Simulation summary

| formula | space group | functional | remark | formation enthalpy [eV per atom] |
|---|---|---|---|---|
| Ta2NbRu6Pt3 | C2/m | AM05 | doubtful: it includes the strain energy of another functional's geometry | -0.42 |
| rhombohedral Mo3Nb3Pt2 | R32 | PBEsol | - | -0.29 |
| rhombohedral Cd7STe6 | R-3m | PET-OMAD-S (machine-learned potential) | - | -0.28 |
| tetragonal TiZn2Si | P4/mmm | AM05 | - | -0.39 |
| Cs2InP | Amm2 | optB88-vdW | - | -0.48 |
| HfZr2GeO8 | P2/m | PBEsol | - | -3.06 |
| tetragonal Mg2Y3Ag | P4/mmm | vdW-DF2 | doubtful: it includes the strain energy of another functional's geometry | -0.18 |
| cubic ZrFeRhGa | F-43m | PBEsol | - | -0.60 |
| tetragonal NbAsP | P4/nmm | PET-OMat-S (machine-learned potential) | - | -0.54 |
| MnNi2 | C2/m | BEEF-vdW | not the ground state; doubtful: it includes the strain energy of another functional's geometry | -0.09 |
| pyrite-type PdN2 | - | SevenNet-l3i5 (machine-learned potential) | - | 0.43 |
| orthorhombic ordered Mg0.25Zn0.75Te | Pmm2 | TM | doubtful: it includes the strain energy of another functional's geometry | -0.45 |
| orthorhombic La2ZnIn | Pmm2 | r2SCAN+rVV10 | - | -0.47 |
| rhombohedral ordered Sn0.4Ge0.2Si0.4 | R-3m | TPSS | doubtful: it includes the strain energy of another functional's geometry | 0.16 |
| trigonal Mg3Pd4Al2 | P-3m1 | HSE06 | doubtful: it includes the strain energy of another functional's geometry | -0.86 |
| Y3Si | Pm-3m | OFR2 | - | -0.24 |